{"compound": "amorphous In-Ga-Zn oxide (In:Ga:Zn = 5:1:6)", "system": "O atom (bonded to 2 In and 2 Zn; 3.09 Å from the defect) at an O vacancy (charge +2; the missing O was bonded to 4 Zn; nearest metals Zn at 2.5 Å, Zn at 2.6 Å, Zn at 2.6 Å, Zn at 2.9 Å and Zn at 3.0 Å)", "method": "r²SCAN", "remark": "not checked against measurements; a learned potential made the glass; without the cell's charged background, about 0.2 eV higher per unit of positive charge; with the core hole its sign may differ", "O 1s binding energy shift without final-state effects, relative to the O average in the defect-free film [eV]": 0.28, "O 1s binding energy shift without final-state effects, relative to the same atom in the absence of the defect [eV]": 0.20}
{"compound": "one B atom on free-standing monolayer 1H-MoS2 with a double S vacancy spanning both faces at minimum separation", "system": "at its landing spot on the sheet", "method": "r2SCAN+rVV10", "highest harmonic vibrational frequency of the guest (sheet fixed) [cm-1]": 653, "harmonic wavenumber ν̃ of the 2nd highest guest mode (rigid membrane) [cm-1]": 539, "harmonic wavenumber ν̃ of the 3rd highest guest mode (rigid sheet) [cm-1]": 464}
{"compound": "C", "space_group": "Fd-3m", "system": "B on C's site next to Sn on C's site, charge 0, spin 1/2, about C3v symmetry, nucleus: Sn with 6 C at 1.89 to 2.56 Å and 1 B at 1.94 Å, part of the defect, 1.94 Å from the atom with the most spin", "method": "DD-PBE0 on HSE06 geometries", "Voronoi atomic spin population ρ [electrons]": 0.156}
{"compound": "gas-phase proton-transfer reaction SnClF3 + HF → SnF4 + HCl", "method": "PBE0-D3(BJ)//ωB97X-D3(BJ)", "remark": "the same calculation in ωB97M-V missed its lab check on activation energies", "activation enthalpy at 298 K relative to the separated reactants on the singlet surface [kJ mol⁻¹]": 43.6}
{"compound": "intermediate in the gas-phase formation of Hf(CH3O)3Cl and Al(CH3O)Cl2 from Hf(CH3O)4 and AlCl3 via ligand exchange", "system": "2S+1 = 1, both reactant-side and product-side bonds present", "method": "PW6B95-D3(BJ)//ωB97X-D3(BJ)", "remark": "not checked against measurements", "enthalpy change from the free reactants at 298 K [kJ mol⁻¹]": -193.5}
{"compound": "amorphous In-Ga-Zn oxide (In:Ga:Zn = 10:1:1)", "system": "metal with a share of the trapped electrons at an O vacancy (charge 0)", "method": "LAK ΔSCF on r2SCAN geometries", "remark": "not checked against measurements; a learned potential made the glass; some sites may ionize in a larger cell; some sites aren't minima in HSE06; some sites include a lasting rearrangement of the glass", "Ga 2p BE shift vs. the defect-free film's Ga mean (average of 7 Ga sites) [eV]": -0.43, "Ga 2p CLS (min. of 7 Ga sites, site BE minus average Ga BE in the defect-free film) [eV]": -0.85, "Ga 2p core-level binding energy shift relative to the Ga average in the defect-free film (maximum over 7 sites where the atom is Ga) [eV]": 0.14, "1σ width of the Ga 2p core-level shift (CLS) distribution for the 7 sites where that species is Ga [eV]": 0.39}
{"compound": "initially bare W(100), after adsorbing 1.3 F per nm²", "system": "reaction HF(g) → F(surface) + 1/2 H2(g), 0.80 nm² cell", "method": "rev-vdW-DF2//r2SCAN+rVV10", "remark": "r2SCAN+rVV10 missed its lab check; r2SCAN+rVV10's magnetism here may be an artefact", "average reaction energy from zero to this coverage [eV]": -1.73}
{"compound": "(0001) face of hexagonal-phase La2O3 after hydroxylation, with OH at an areal density of 10.0 nm⁻²", "system": "C atom (in C3H7AlO; bonded to H, O and 2 C) of the adsorbed product of the step O-H* + O-AlMe(OiPr)* → (O)2Al(OiPr)* + CH4 (earlier: AlMe2(OiPr) monomer binds at O-H and loses Me as CH4), coverage = 0.83/nm2", "method": "HSE06 ΔSCF on r2SCAN+rVV10 geometries", "remark": "not checked against measurements; one of several forms of this termination; the surface is metastable, as it has a lower form; the product may have lower forms; a little less sure, as it converged slowly", "C 1s binding energy shift relative to C bonded to H, O and 2 C in gas-phase AlMe2(OiPr) [eV]": -1.32}
{"compound": "short-circuited Mo(110)/ZrO2(001)/Mo(110) capacitor with a polar Pca2_1 film", "system": "8 cation planes thick, bcc Mo strained to fit the film, abrupt single-domain model, polarization counted from cubic fluorite, with 1/2 N added for each outermost cation at its top interface, polarized toward the top interface", "method": "LDA on r2SCAN+rVV10 geometries", "remark": "not checked against measurements", "E_⊥ in the film (normal to the film plane, negative if opposing P) [MV/cm]": -2.5}
{"compound": "clean In2O3(111) (bixbyite, space group Ia-3)", "system": "surface In atom (bonded to 4 O, and to 2 F of the adsorbate; 1.0 Å below the adsorbate-free surface's top heavy atom) beside reacted WF6 (split into F5W (on In and O) and F (on In)), coverage = 0.56/nm2", "method": "PBEsol ΔSCF on r2SCAN+rVV10 geometries", "remark": "its lab check passed, but had no case like this; other products may be lower", "In 3d5/2 CLS relative to the substrate component [eV]": 0.41}
{"compound": "gas-phase protolysis NiCp2 + CH3CH2OH → Ni(CH3CH2O)Cp + CpH", "method": "transition-state theory with Eckart tunneling on PW6B95-D3(BJ)//ωB97X-D3(BJ)", "remark": "the same calculation in ωB97M-V missed its lab check on rates", "log₁₀ of the rate coefficient in cm³ molecule⁻¹ s⁻¹ at 100 °C in the high-pressure limit": -28.3, "log₁₀ of the rate coefficient in cm³ molecule⁻¹ s⁻¹ at 200 °C in the high-pressure limit": -25.3, "log₁₀ of the rate coefficient in cm³ molecule⁻¹ s⁻¹ at 300 °C in the high-pressure limit": -23.4, "log₁₀ of the rate coefficient in cm³ molecule⁻¹ s⁻¹ at 400 °C in the high-pressure limit": -22.0}
{"compound": "amorphous Ga-Zn oxide (Ga:Zn = 1:2)", "system": "O atom (bonded to 2 Ga and 2 Zn; 2.79 Å from the defect) at an O vacancy holding one H (charge +1; as H on metal; the missing O was bonded to 1 Ga and 2 Zn; nearest metals Ga at 1.7 Å, Zn at 2.0 Å, Zn at 2.1 Å, Ga at 3.0 Å and Zn at 3.4 Å)", "method": "r²SCAN", "remark": "not checked against measurements; a learned potential made the glass; without the cell's charged background, about 0.2 eV higher per unit of positive charge; with the core hole its sign may differ", "O 1s binding energy shift without final-state effects, relative to the O average in the defect-free film [eV]": 0.95, "O 1s binding energy shift without final-state effects, relative to the same atom in the absence of the defect [eV]": 0.14}
{"compound": "cubic InP", "space_group": "F-43m", "system": "chromium on the indium site (Cr_In), neutral charge state, spin moment 3 μ_B, defect density 1×10²⁰ cm⁻³", "method": "PBEsol (partly with r2SCAN force constants) + T-matrix and Boltzmann transport", "remark": "the same calculation in r2SCAN missed its lab check; leaves out scattering by the defect's spin or reorientation; rough, as its electronic state depends on the k-points; sensitive to a small gap between the defect's levels", "mean phonon-defect scattering rate at 0.5 THz (force-constant perturbation only) [ns⁻¹]": 7.3, "mean phonon-defect scattering rate at 1 THz (force-constant perturbation only) [ns⁻¹]": 230, "mean phonon-defect scattering rate at 1.5 THz (force-constant perturbation only) [ns⁻¹]": 49, "mean phonon-defect scattering rate at 2 THz (force-constant perturbation only) [ns⁻¹]": 54, "mean phonon-defect scattering rate at 3 THz (force-constant perturbation only) [ns⁻¹]": 5.6}
{"compound": "vanadium on Mo's site beside O on Te's site in free-standing monolayer 2H-MoTe2", "method": "r2SCAN+rVV10", "remark": "such values missed their lab check", "(0/-) thermodynamic transition level above the valence band edge [eV]": 0.52, "(0/-) thermodynamic transition level below the conduction band edge [eV]": 0.65, "vacuum-aligned ε(0/-1) [eV]": -4.56, "(-/2-) thermodynamic transition level above the valence band edge [eV]": 1.78, "(-/2-) thermodynamic transition level below the conduction band edge [eV]": -0.61, "vacuum-aligned ε(-1/-2) [eV]": -3.29}
{"compound": "Si0.5Ge0.5(100)-(2×1) surface, each dimer atom capped by one Cl", "system": "etch step (*Ge)2(*SiCl)GeCl → the surface without it + GeCl2(g) (GeCl2 leaving, with its neighbour's Cl), Ge site with starting neighbours Cl 2.16 Å, Ge 2.44 Å, Ge 2.45 Å, Si 2.47 Å, cell area 1.22 nm²", "method": "rev-vdW-DF2//r2SCAN+rVV10", "remark": "r2SCAN+rVV10 missed its lab check on desorption; for the first to leave a perfect terrace; one random arrangement of the alloy", "reaction energy to the separated products [eV]": 3.80}
{"compound": "film of Hf0.5Zr0.5O2 on SiO2-covered Si(001)", "system": "interstitial H (charge +1; 1.0 Å into the amorphous Hf0.5Zr0.5O2 from the SiO2/Hf0.5Zr0.5O2 interface nearest the channel's lower face; nearest its centre are H at 0.0 Å, O at 1.0 Å and Si at 2.2 Å) in a stack", "method": "PBEsol on HSE06 geometries", "remark": "atoms' shifts narrowly missed their lab check; one small model of the interface", "defect-induced initial-state Zr 3d CLS of a single atom at 2.8 Å from the centre of the defect [eV]": 0.44, "defect-induced initial-state Si 2p CLS of a single atom at 2.8 Å from the centre of the defect [eV]": 0.31, "defect-induced initial-state O 1s CLS of a single atom at 2.9 Å from the centre of the defect [eV]": 0.16, "defect-induced initial-state O 1s CLS of a single atom at 3.0 Å from the centre of the defect [eV]": 0.26, "defect-induced initial-state O 1s CLS of a single atom at 3.1 Å from the centre of the defect [eV]": 0.39, "defect-induced initial-state O 1s CLS of a single atom at 3.2 Å from the centre of the defect [eV]": 0.16}
{"compound": "zinc at a coherent Σ3 (111)[1-10] twin boundary in face-centered cubic iridium", "system": "substituted for Ir, areal solute concentration 1.3 atoms/nm²", "method": "r2SCAN + Landauer transport", "remark": "this method missed its lab check on pure metals' clean boundaries; may not be converged", "solute-induced increase in specific grain boundary resistance [fΩ m²]": 0.109, "area-specific resistance [fΩ m²]": 0.207, "average reflection probability R [%]": 28.1, "ballistic Landauer conductance per unit area [×10¹⁵ S/m²]": 1.360}
{"compound": "amorphous oxide of Ga and Zn in the atomic ratio 1:1", "system": "O atom (of a hydroxyl; neighbours Zn at 1.91 Å (which has 4 O), Zn at 1.99 Å (4 O), Ga at 2.35 Å (5 O); H at 0.993 Å; 0.99 Å from the defect) at interstitial H (charge +1; as a hydroxyl; nearest metals Zn at 2.2 Å, Zn at 2.5 Å, Ga at 2.7 Å, Zn at 2.7 Å and Ga at 2.8 Å)", "method": "r2SCAN with a full core hole", "remark": "such values missed their lab check; a learned potential made the glass; includes a lasting rearrangement of the glass", "O K-edge onset energy relative to that of the same atom in the defect-free cell [eV]": 1.53, "O K-edge absorption centroid shift relative to the same atom without the defect [eV]": 0.63}
{"compound": "hexagonal GeO2", "system": "beryllium on the germanium site (Be_Ge)", "method": "r2SCAN with HSE06 band edges", "remark": "not converged with the cell's size; the host's gap may be too narrow; the carriers probably lie mostly on the host's atoms", "(3+/2+) thermodynamic transition level above the valence band edge [eV]": 1.00, "(3+/2+) thermodynamic transition level below the conduction band edge [eV]": 4.48}
{"compound": "the transition state of the gas-phase ligand exchange Ti(CH3)2Cp2 + AlCl3 → Ti(CH3)2CpCl + AlCpCl2", "system": "singlet path, step 2 of 2", "method": "ωB97X-D3(BJ)", "absolute value of the imaginary frequency [cm-1]": 137, "Σq_Hirshfeld (atoms of reactant 1) [e]": 0.21}
{"compound": "aqueous cleavage of the Si-Si bond of SiH2-SiH2 in the ring SiH2(SiH2)4 (a cluster model of amorphous silicon) by HF", "system": "3 additional explicit water molecules, 1 M etchant, direct pathway without adduct formation", "method": "ωB97M-V/C-PCM//B3LYP-D4", "remark": "this method missed its lab check", "ΔG‡ at 25 °C (maximum rise in G from the reactants or any prior minimum) [kJ mol⁻¹]": 115.5, "decadic logarithm of the Eyring–Polanyi rate per bond in s⁻¹ at 25 °C with etchant at 1 mol dm⁻³": -7.4}
{"compound": "ordered Hf0.5Zr0.5O2", "space_group": "Pc", "system": "tantalum–lanthanum complex (Ta_Hf–La_Zr), alloy with ordered site occupancies, energetically preferred defect structure taken separately for each charge", "method": "DD-r2SCAN", "remark": "not checked against measurements", "ΔV_rel (q = -1, E_F = E_V) [Å^3]": 12.4, "relaxation volume (charge state -1, electron reservoir at the CBM) [Å^3]": 10.2}
{"compound": "oxidative addition Mo(CO)5(g) + GeH4(g) → MoH(GeH3)(CO)5(g)", "method": "PW6B95-D3(BJ)//ωB97X-D3(BJ)", "remark": "the same calculation in ωB97M-V missed its lab check on transition metals' reaction enthalpies; a species has a lower, rearranged form", "ΔH_r(T = 298 K) [kJ mol⁻¹]": -28.2}
{"compound": "CH3CH(CH3)NH2(ads) on NiAl(100) with Al termination", "method": "optB88-vdW//rev-vdW-DF2", "remark": "the same calculation in rev-vdW-DF2 missed its lab check", "surface binding energy of the adsorbate, E_b (negative if bound) [eV]": -1.56, "formation energy E_f with respect to gaseous CH4, NH3 and H2 [eV]": 0.52}